Computed values

Formula, Space group, System, Theory, Remark, Result
tetragonal LuCuBi2, "P4/nmm, no. 129", -, PBEsol, without LO-TO splitting, top zone-centre optical mode 143 cm^-1
PtNb2S6, C2/m, at 3 GPa, rev-vdW-DF2, -, atomic volume 18 Å3/atom
monoclinic Ag2PdAu9, "C2/m, no. 12", -, EAM (force field), -, bulk elastic modulus 161 GPa
orthorhombic Hf2NbAl, "Cmcm, no. 63", under uniaxial strain of -1% in the [001] direction, MACE-MPA-0 (machine-learned potential), -, atomic volume 19 Å3/atom
Au2In2Sb, P-3m1, -, rMS-RPBEl, -, atomic volume 24 Å3/atom
LaPtGe2, Cmcm, +3.6% uniaxial strain along [010], r2SCAN, -, atomic volume 21 Å3/atom
Ti3Ru4Ge4, Immm, on the lattice of Hf3Ru4Ge4, PBEsol, -, D(E) averaged from about 0.4 eV below to about 0.4 eV above EF 0.859 states/eV per atom
orthorhombic Nb5B6, "Cmmm, no. 65", -0.8% (100) biaxial strain, PET-OMAD-S (machine-learned potential), -, atomic volume 11 Å3/atom